Simulation summary

According to binary-encounter-Bethe (BEB) theory on G0W0 levels//ωB97X-D3(BJ), gaseous Hf(MeCp)2Me (name: methylbis(methylcyclopentadienyl)hafnium) (remark: not checked against measurements) has a total electron-impact ionization cross section at 50 eV of 38.7 Å², a total electron-impact ionization cross section at 70 eV of 40.0 Å², a total electron-impact ionization cross section at 100 eV of 38.3 Å², a total electron-impact ionization cross section at 200 eV of 29.7 Å², a total electron-impact ionization cross section at 500 eV of 17.2 Å² and a total electron-impact ionization cross section at 1000 eV of 10.3 Å².
According to binary-encounter-Bethe (BEB) theory on Hartree-Fock orbitals with an ωB97M-V threshold, gaseous MgCl(NiPr2) (name: chloro(diisopropylamido)magnesium) (remark: not checked against measurements) has a total electron-impact ionization cross section at 50 eV of 22.4 Å², a total electron-impact ionization cross section at 70 eV of 23.6 Å², a total electron-impact ionization cross section at 100 eV of 22.8 Å², a total electron-impact ionization cross section at 200 eV of 17.9 Å², a total electron-impact ionization cross section at 500 eV of 10.4 Å² and a total electron-impact ionization cross section at 1000 eV of 6.28 Å².
At the binary-encounter-Bethe (BEB) theory on G0W0 levels//ωB97X-D3(BJ) level, gaseous Rh(allyl)(CO)3 (name: (allyl)tricarbonylrhodium) (remark: not checked against measurements) shows a total electron-impact ionization cross section at 50 eV of 21.5 Å², a total electron-impact ionization cross section at 70 eV of 23.2 Å², a total electron-impact ionization cross section at 100 eV of 23.1 Å², a total electron-impact ionization cross section at 200 eV of 19.1 Å², a total electron-impact ionization cross section at 500 eV of 11.6 Å² and a total electron-impact ionization cross section at 1000 eV of 7.12 Å².
According to binary-encounter-Bethe (BEB) theory on G0W0 levels//ωB97X-D3(BJ), gaseous CoCp(CO)(CNMe) (name: carbonyl(cyclopentadienyl)(methyl isocyanide)cobalt) (remark: not checked against measurements) has a total electron-impact ionization cross section at 50 eV of 24.6 Å², a total electron-impact ionization cross section at 70 eV of 26.5 Å², a total electron-impact ionization cross section at 100 eV of 26.5 Å², a total electron-impact ionization cross section at 200 eV of 22.1 Å², a total electron-impact ionization cross section at 500 eV of 13.7 Å² and a total electron-impact ionization cross section at 1000 eV of 8.51 Å².
According to binary-encounter-Bethe (BEB) theory on G0W0 levels//ωB97X-D3(BJ), gaseous In(NH3) (name: ammineindium) (remark: not checked against measurements) has a total electron-impact ionization cross section at 50 eV of 9.42 Å², a total electron-impact ionization cross section at 70 eV of 9.37 Å², a total electron-impact ionization cross section at 100 eV of 8.80 Å², a total electron-impact ionization cross section at 200 eV of 6.88 Å², a total electron-impact ionization cross section at 500 eV of 4.11 Å² and a total electron-impact ionization cross section at 1000 eV of 2.53 Å².
At the binary-encounter-Bethe (BEB) theory on G0W0 levels//ωB97X-D3(BJ) level, gaseous CoCp(py) (name: (cyclopentadienyl)(pyridine)cobalt) (remark: not checked against measurements) shows a total electron-impact ionization cross section at 50 eV of 29.9 Å², a total electron-impact ionization cross section at 70 eV of 31.8 Å², a total electron-impact ionization cross section at 100 eV of 31.3 Å², a total electron-impact ionization cross section at 200 eV of 25.7 Å², a total electron-impact ionization cross section at 500 eV of 15.7 Å² and a total electron-impact ionization cross section at 1000 eV of 9.68 Å².
At the binary-encounter-Bethe (BEB) theory on G0W0 levels//ωB97X-D3(BJ) level, gaseous Ir(hfac)(C2H4)2 (name: bis(ethylene)(hexafluoroacetylacetonato)iridium) (remark: not checked against measurements) shows a total electron-impact ionization cross section at 50 eV of 32.6 Å², a total electron-impact ionization cross section at 70 eV of 35.9 Å², a total electron-impact ionization cross section at 100 eV of 36.4 Å², a total electron-impact ionization cross section at 200 eV of 30.8 Å², a total electron-impact ionization cross section at 500 eV of 19.1 Å² and a total electron-impact ionization cross section at 1000 eV of 11.9 Å².
At the binary-encounter-Bethe (BEB) theory on Hartree-Fock orbitals with an ωB97M-V threshold level, gaseous LaEt2(OH) (name: diethyl(hydroxo)lanthanum) (remark: not checked against measurements) shows a total electron-impact ionization cross section at 50 eV of 18.6 Å², a total electron-impact ionization cross section at 70 eV of 19.5 Å², a total electron-impact ionization cross section at 100 eV of 18.8 Å², a total electron-impact ionization cross section at 200 eV of 14.8 Å², a total electron-impact ionization cross section at 500 eV of 8.62 Å² and a total electron-impact ionization cross section at 1000 eV of 5.20 Å².
According to binary-encounter-Bethe (BEB) theory on Hartree-Fock orbitals with an ωB97M-V threshold, gaseous Sc(NH2)(NEtMe)2 (name: amidobis(ethylmethylamido)scandium) (remark: not checked against measurements) has a total electron-impact ionization cross section at 50 eV of 25.4 Å², a total electron-impact ionization cross section at 70 eV of 27.0 Å², a total electron-impact ionization cross section at 100 eV of 26.5 Å², a total electron-impact ionization cross section at 200 eV of 21.1 Å², a total electron-impact ionization cross section at 500 eV of 12.4 Å² and a total electron-impact ionization cross section at 1000 eV of 7.56 Å².